Computed values

At the r2SCAN level, a Cd_Au center (site 1 of 2) in orthorhombic BiAg₃Au₄ (Pmma) (1 in 16) shows a lattice parameter a of 9.490 Å, a b-axis lattice constant of 6.305 Å, a lattice parameter c of 5.132 Å, a ⟨d_NN⟩ (dopant site, 12-fold coordination) of 3.018 Å and a relative change in volume per atom of 1.150 %.

According to r2SCAN+rVV10, a Pb_In center in tetragonal indium(III) phosphate (I4₁/amd) (1 in 8) has a total magnetization of the cell of 1 μ_B and a maximum local spin moment of 0.297 μ_B.

According to LAK, orthorhombic AuB (Fmmm) has a density of electronic states g(E) within roughly 0.4 eV on either side of the Fermi level of 0.243 states/eV per atom.

At the HSE06 level, an In_Ru center in hexagonal ruthenium monoboride (P6̄m2) (1 in 18) shows a density of electronic states g(E) within roughly 0.4 eV on either side of the Fermi level of 0.220 states/eV per atom.

At the PBEsol level, Sn substituting for Sb in InAlPSb (Cc) (1 in 8) shows a calculated largest spacing between adjacent energy levels near the Fermi level of 0.793 eV and a calculated energy gap between occupied and unoccupied states of 0.000 eV.

According to HISS, cubic AlPtMnTi (110) (F4̄3m) (8.5 Å film) (remark: doubtful) has a calculated energy gap of 0.63 eV.

At the r2SCAN level, a neutral Hf-on-In antisite in Hf6PtIn2 (P-62m) (27-atom cell) shows a mean outward displacement of first-shell atoms from the defect site of -0.011 Å and a largest atomic shift in the host crystal of 0.057 Å.

At the PBEsol level, orthorhombic Ni₆PdCo₅ (Cmmm) shows a wavenumber of the lowest-lying optical phonon at the Brillouin zone centre (negative if imaginary) of 140.4 cm-1.